DFT results

SnTa₈ (I4/mmm), (100) facet, slab thickness = 19.6 Å | HSE | computed bandgap energy 0.00 eV
AuRhMg₂ (Fm3̄m) | HSE (remark: doubtful: it includes the strain energy of another functional's geometry) | heat of formation -0.62 eV per atom
W₃Nb₂Si₃C₈ (P3m1), point defect Ga_Si (site 1 of 3), 8.33% Ga substitution | GGA-PBEsol | electronic density of states near the Fermi level (within about 0.4 eV) 0.443 states/eV per atom
ZrTiMo2C4 (C2/m), (010) surface, 4.6 Å film | r²SCAN | electronic density of states near the Fermi level (within about 0.2 eV) 0.411 states/eV per atom
Mo₃NbTa₂ (P4/mmm) | PET-OMat-S (machine-learned potential) | mean atomic volume 16.9 Å^3/atom
HgAg₂GeTe₄ (I4̄), point defect Al_Hg, 1/4 substitution | HSE (remark: doubtful: it includes the strain energy of another functional's geometry) | substitution energy -0.10 eV
Zn₃Cd₂S₄Se (I4̄m2) | N12 (remark: doubtful: it includes the strain energy of another functional's geometry) | heat of formation -0.64 eV per atom
beta-Nb₂C, (101̄0) facet, slab thickness = 10.9 Å | rev-vdW-DF2 | electron work function 3.93 eV